Calculated properties

Compound & Space group & Case & Method & Formation energy [eV/atom] & observed \\
\hline
AuGeTe & #164 & - & r2SCAN+rVV10 & 0.08 & - \\
Sc2O & #166 & - & DFT-r2SCAN & -2.05 & - \\
Bi3Sc4Se & #65 & - & r2SCAN+rVV10 & -1.07 & - \\
Ba4Mg(CN2)4F2 & I-4 & - & DFT-HSE06 & -1.20 & - \\
BiLaBa2O6 & #14 & - & DFT-HSE06 & -2.40 & - \\
La2PbTe4 & #122 & - & r2SCAN+rVV10 & -1.46 & - \\
InBiTe & #62 & - & vdW-DF-cx & -0.18 & - \\
InSb (indium antimonide) & - & no spin & r2SCAN+rVV10 & -0.20 & InSb (zincblende, F-43m): formation enthalpy -30.5 kJ/mol (300 K) \\
BiSb2Te3 & #164 & - & r2SCAN+D4 & -0.16 & - \\
α-gallium germanium telluride & - & - & r2SCAN+rVV10 & -0.28 & - \\
SnZnRb2S4 & #82 & - & DFT-r2SCAN & -1.06 & - \\
Ag2BeSiS4 & I-4 & - & DFT-HSE06 & -0.66 & - \\
RhPd8Se15 & #1 & - & r2SCAN+rVV10 & -0.23 & - \\
ZnFeGe2O6 & C2/c & - & r2SCAN+U & -1.79 & - \\
Ga3SiCN3 & #31 & - & DFT-r2SCAN & -0.58 & - \\
Sr5Tl3 & I4/mcm & - & r2SCAN+rVV10 & -0.41 & - \\
PbFe6Si & #123 & - & DFT-r2SCAN & 0.12 & - \\
L12 Pt3Zr & - & - & DFT-r2SCAN & -1.11 & Pt3Zr (P63/mmc): formation enthalpy -552 kJ/mol (298 K) \\
PrSiS3 & #14 & - & DFT-r2SCAN & -1.58 & - \\
Ni9Ge4B2 & #121 & - & DFT-r2SCAN & -0.28 & - \\
Ru2Tl2O7 pyrochlore & - & - & DFT-r2SCAN & -1.04 & - \\
SrRu2O8 & R-3 & - & DFT-r2SCAN & -1.28 & - \\
CdAg2SiS4 & #82 & - & r2SCAN+rVV10 & -0.56 & - \\
Zr4PTe5 & C2/m & - & DFT-r2SCAN & -1.17 & - \\